With r²SCAN+rVV10//rev-vdW-DF2, we obtain for the reaction SiCH3* → CH3* + Si* on Si-terminated IrSi(011) (axes b < a < c) precovered with 12.7 Si per nm² (in-plane cell area 1.57 nm²) (remark: not checked against measurements; the surface itself rearranges) a reaction energy at infinite separation of the adsorbed species of -0.21 eV.
Calculations on the band of the antisymmetric deformation of CH3 bonded to In (mixed with the antisymmetric deformation of CH3 bonded to Ru; 4 modes per cell) at the reacting site after the step InMe3 → InMe2* + Me* on Ru(0001), with a quarter layer of O in hcp hollows (2×2) (in-plane cell area of 1.0 nm²) with GGA-PBEsol (remark: not checked against measurements; another conformer than in r2SCAN+rVV10; the product may have lower forms) yield an infrared intensity I⊥ (per cell, field perpendicular to the surface plane) of 2.9 km/mol.
Calculations on F⁻-assisted Ge–Si bond oxidation by H2O2 in water for the GeH(SiH3)(OH)-SiH3 cluster model of SiGe (extra explicit H2O: 3, etchant: 1 M and preassociated, oxidation: multistep) with ωB97M-V/SMD//B3LYP-D4 (remark: this method missed its lab check; the change with temperature is unreliable; ωB97M-V's barriers for Ge and SiGe are far above those from measured etch rates) yield a Gibbs free energy barrier at 80 °C (largest rise from the reactants or any preceding minimum) of 99.7 kJ/mol and a log10 of the per-bond transition state theory rate in s⁻¹ at 80 °C with 1 M preformed etchant complex of -1.9.
Calculations on the Y-Ta pair (Y_Hf–Ta_Hf) in baddeleyite-type hafnium oxide (most stable geometry for each charge state) with HSE06 hybrid DFT (remark: its two charges lie on unlike sites or axes; not checked against measurements) yield a trap level Et − Ev (0/-) of 4.79 eV, a pressure coefficient of ε(0/-1) − EV of 12 meV/GPa and a pressure dependence of the (0/-1) level depth below EC, d(EC − ET)/dP of -12 meV/GPa.
Calculations on an O atom (of a hydroxyl; neighbours Ga at 1.89 Å (which has 4 O), Ga at 2.03 Å (6 O); H at 0.974 Å; 0.97 Å from the defect) at interstitial H (charge +1; as a hydroxyl; nearest metals Ga at 2.3 Å, Ga at 2.5 Å, Ga at 2.5 Å, Ga at 2.7 Å and Ga at 3.2 Å) in amorphous InGaO_x (In/Ga = 1/5) with HSE06 on r²SCAN geometries (remark: such values missed their lab check; a learned potential made the glass; the sign means little, as η is near 1) yield a ¹⁷O NMR quadrupolar coupling parameter C_Q of 7.05 MHz and an electric field gradient asymmetry parameter of 0.78.
Calculations on an intermediate of the gas-phase ligand exchange Hf(N(CH3)2)4 + AlH(CH3)2 → HfH(N(CH3)2)3 + Al(N(CH3)2)(CH3)2 (total spin 0, having both the existing and the new bonds) with ωB97X-D3(BJ) yield a molar entropy at 298 K and 1 bar referenced to the isolated reactants of -210.5 J/(mol K), a Hf–Al bond length (additional bond between the reactants) of 3.02 Å, a Hf-Al Mayer bond order (extra bond between the reactants) of 0.16 and a net charge of the first reactant fragment from Hirshfeld population analysis of 0.15 e.
With HSE06 hybrid DFT, we obtain for a Mn dopant on a B site (Mn_B) in c-boron arsenide (net spin moment: 4 μB for charge 0, 5 μB for charge -1) (remark: such values missed their lab check) a Franck–Condon energy EFC in final charge state 0, from the ground-state geometry of initial charge state -1 of 0.09 eV, an electron–phonon coupling strength (Huang–Rhys factor) in charge state 0, from the geometry of charge state -1 of 4.1, an effective phonon energy ħΩ in charge state 0, along the 0/-1 configuration coordinate of 21 meV, a Franck–Condon energy EFC in final charge state -1, from the ground-state geometry of initial charge state 0 of 0.09 eV, an electron–phonon coupling strength (Huang–Rhys factor) in charge state -1, from the geometry of charge state 0 of 4.3 and an effective phonon energy ħΩ in charge state -1, along the 0/-1 configuration coordinate of 22 meV.
With ωB97M-V/SMD//B3LYP-D4, we obtain for the intermediate for Hf-O bond breaking in aqueous HCl etching of HfO2 (cluster model Hf(OH)F2-OHf(OH)3) (3 further explicit waters, etchant at 1 mol/L, its parts already together, a path on which the metal first binds the new group; at this point: with the bond whole and a new group other than water on the metal) a WBI of the Hf–O bond to the leaving group of 0.50, a net atomic charge of the hafnium centre from intrinsic atomic orbitals of 1.73 e, a charge of the departing O atom in the intrinsic atomic orbital basis of -0.82 e and a Wiberg bond order of the new Hf–Cl bond of 0.64.
Calculations on an O atom (bonded to 1 In and 3 Zn; 3.80 Å from the defect) at an O vacancy holding one H (charge +1; as H on metal; the missing O was bonded to 3 In and 1 Zn; nearest metals In at 2.0 Å, In at 2.3 Å, Zn at 2.6 Å, In at 2.7 Å and In at 3.6 Å) in amorphous InZnO_x (In/Zn = 1/3) with HSE06 on r²SCAN geometries (remark: such values missed their lab check; a learned potential made the glass) yield a ¹⁷O NMR quadrupolar coupling parameter C_Q of 3.73 MHz.
Calculations on Cu on Ti's site in rutile TiO2 (space group P42/mnm) (net spin 1 μB at charge -2 and 0 μB at charge -3) with HSE06 + one-dimensional multiphonon theory (remark: the carrier changes its orbital on the way; depends on the cell's size; other routes probably dominate; such values missed their lab check badly, and real capture can be far faster) yield an electron trapping cross-section at 300 K, direct multiphonon mechanism, trap charge -2 before capture of 3.7e-17 cm², an electron trapping cross-section at 150 K, direct multiphonon mechanism, trap charge -2 before capture of 5.1e-17 cm², an electron trapping cross-section at 450 K, direct multiphonon mechanism, trap charge -2 before capture of 2.9e-17 cm², an electron trapping coefficient at 300 K via direct multiphonon emission, trap charge state -2 prior to capture of 4.6e-10 cm³/s and an Ea of the electron capture cross section around 300 K, defect initially in charge state -2 of -0.01 eV.
With HSE06 on r²SCAN geometries, we obtain for one Mn interstitial in organosilicate glass (SiCOH) with one CH3 per Si (charge q = +2, EF − E_VBM = Eg/2, mean of the per-cell minimum-energy sites) (remark: not checked against measurements; the glass is a bond-switching model) a solution energy referenced to the isolated Mn atom of -0.29 eV.
Calculations on the Ru-O pair (Ru on Mo's site and interstitial O) in molybdenum (space group Im-3m) (supercell of 108 sites, d_pair = 2.75 Å, no host neighbors in common, CN(O–Mo) = 5) with r2SCAN meta-GGA yield a d_min(O-Mo) of 1.94 Å.
With r2SCAN meta-GGA, we obtain for an O atom (bonded to 1 In, 1 Ga and 1 Zn; 3.18 Å from the defect) at an O vacancy (charge 0; the missing O was bonded to 1 In, 2 Ga and 1 Zn; nearest metals In at 1.6 Å, Ga at 2.0 Å, Zn at 2.1 Å, Ga at 2.2 Å and Zn at 3.6 Å) in amorphous multicomponent oxide with In, Ga and Zn cations in a mole ratio of 1:3:2 (remark: such values missed their lab check; a learned potential made the glass) a ¹⁷O NMR quadrupolar coupling parameter C_Q of 4.60 MHz and an electric field gradient asymmetry parameter of 0.49.
With r²SCAN with semicore states, we obtain for an O atom (bonded to 3 Ga at 1.80 to 1.95 Å) in Ga2O3 in the amorphous phase (melt-quench model no. 7, without defects) (remark: such values missed their lab check; a learned potential made the glass; the sign means little, as η is near 1) a ¹⁷O NMR quadrupolar coupling parameter C_Q of 4.81 MHz.
With rev-vdW-DF2, we obtain for adsorbed I atom on the Si-terminated (112) surface of tetragonal MoSi2 carrying 2.4 preadsorbed (CH3)3CN per nm² (in-plane cell area 1.65 nm²) a minimum bond length from adsorbed-species iodine to surface silicon of 2.67 Å.
Calculations on the Rh(100) surface reaction Rh(cod)* + O* → Rh* + cyclo[CH(O)CH2CH2CHCHCH2CH2CH]* (cod: 1,5-cyclooctadiene) with harmonic transition-state theory on optB88-vdW//rev-vdW-DF2 (remark: the same calculation in rev-vdW-DF2 missed its lab check on barriers; the saddle is only one stage's, and another may be higher; DFT didn't follow the whole path) yield a log10 of the forward rate coefficient in s⁻¹ per surface site at 200 °C, for unit coverages of the reactants of -8.8, a log10 of the forward rate coefficient in s⁻¹ per surface site at 300 °C, for unit coverages of the reactants of -5.2, a log10 of the forward rate coefficient in s⁻¹ per surface site at 400 °C, for unit coverages of the reactants of -2.7 and a log10 of the backward rate constant in site⁻¹ s⁻¹ at 300 °C and unit coverages of 3.4.